Simulation summary

AsCa3Sb (No. 62)
functional: mBJ
calculated excess of the least direct gap over the band gap in mBJ: 0.00 eV

KLuS2 (No. 166)
functional: mBJ
calculated excess of the least direct gap over the band gap in mBJ: 0.75 eV